First-principles data

Crystal	Space group	Case	Theory	Remark	Result
V2FeAgO7	No. 2	-	Boltzmann equation in r2SCAN+U	without scattering by spins	ratio of the best direction's lattice thermal conductivity to the worst's at 300 K by the Boltzmann equation in r2SCAN+U 1.08; lattice thermal conductivity in its worst direction at 300 K by the Boltzmann equation in r2SCAN+U 1.63 W/(m K); mean lattice thermal conductivity in r2SCAN+U at 300 K 1.70 W/(m K)
VWO4	I41md	-	r2SCAN+DMFT at 600 K with no U on the anions, paramagnetic, at long wavelengths	-	long-wave refractive index by DMFT 2.90
Al5Ag3Ac2	No. 99	-	GGA-PBEsol	-	formation energy -0.37 eV/atom
sodium cuprate(III) (NaCuO2)	No. 12	-	HSE	-	computed least direct gap 2.86 eV
cesium aluminate (CsAlO2)	No. 139	-	r2SCAN0, of the electrons alone, at long wavelengths	-	birefringence 0.023; refractive index 1.653
Al3B4	No. 166	-	LDA	-	magnetic moment 0.00 μB/atom
Mo2Al2BiSmO12	No. 4	-	r2SCAN+U	-	density 6.44 g/cm³; energy above competing phases 42 meV/atom
(C2H6)(CH4)(HCl)2(PBrF2)	No. 2	(0 1 -1)-oriented surface	r2SCAN+rVV10	perhaps lowered by a distortion	surface energy 0.08 J/m2
LiGa6Si	Cmce	temperature: 900, bands: hse06, carriers: holes, doping: 19	phonons at Γ and the response to a field (r2SCAN+rVV10)	-	static permittivity, as AMSET was given it 26.7; polar phonon's effective energy 16 meV
InNa2BO4	No. 82	-	r²SCAN	-	magnetic moment 0.00 μB/atom
ThAsTe2	Cmcm	-	r2SCAN+rVV10	-	bulk modulus 54 GPa
Ga10MgLiO16	No. 20	-	r²SCAN	-	magnetic moment 0.00 μB/atom